Computed values

Ni2AsSe2 in P63/mmc, no. 194, nanosheet, 4 layers thick by r2SCAN+D3(BJ) -> density of states within about 0.2 eV of the Fermi energy 0.468 states/eV per atom
PtPd5Cr2 in I4/mmm, no. 139 by DFT (r2SCAN) (remark: not the ground state) -> density of states within about 0.4 eV of the Fermi energy 1.208 states/eV per atom, spin polarization near E_F 43.55 %, G_H 64.84 GPa, aggregate Young's modulus Y (VRH) 172.8 GPa, maximum local spin moment 3.398 Bohr magnetons, M_orb for the most magnetic atomic species 0.065 Bohr magnetons
Pt2Al3 in P-3m1 by DFT (LDA) -> density of states within about 0.4 eV of the Fermi energy 0.182 states/eV per atom
Zn3CuO4 in Pm-3m by SevenNet-l3i5 (machine-learned potential) -> G_H 54.47 GPa, aggregate Young's modulus Y (VRH) 147.6 GPa, maximum phonon frequency at Γ (simulation cell) 425.6 1/cm, ν (Hill average) 0.355, aggregate compressional wave velocity V_P 6.006 km s⁻¹, polycrystalline transverse sound velocity 2.849 km s⁻¹